First-principles data

When gittinsite (CaZrSi2O7) is calculated with PBEsol, the net magnetic moment is 0.00 μB/atom. When rhombohedral SrGa2O(BO3)2 in R-3c is calculated with r2SCAN+rVV10, the net magnetic moment is 0.00 μB/atom. When cubic Ba8Zr7TaO24 in Pm-3m is calculated with r2SCAN0, the net magnetic moment is 0.02 μB/atom. We ran r2SCAN on monoclinic Zr2TiSiO8 in P2 and found that its net magnetic moment is 0.00 μB/atom. When tetragonal Ca2AuGa7 in P4mm is calculated with r2SCAN, the net magnetic moment is 0.00 μB/atom. We ran r2SCAN+D4 on rhombohedral Zr2PSe2 in R-3m and found that its net magnetic moment is 0.00 μB/atom. We ran r2SCAN+rVV10 on rhombohedral Y8CN3 in R-3m and found that its net magnetic moment is 0.00 μB/atom. We ran r2SCAN on tetragonal Zr10MnBi5 in I422 and found that its net magnetic moment is 0.00 μB/atom. When monoclinic Tb6AuTe5 in C2/m is calculated with r2SCAN (remark: 4f moments left out), the net magnetic moment is 0.00 μB/atom. We ran r2SCAN on Pt2PdSi in Cmcm and found that its net magnetic moment is 0.00 μB/atom. We ran r2SCAN+rVV10 on monoclinic Ba2MgCl6 in P21/c and found that its net magnetic moment is 0.00 μB/atom. We ran r2SCAN+rVV10 on inverse trirutile Cr2TeO6 and found that its net magnetic moment is 0.00 μB/atom.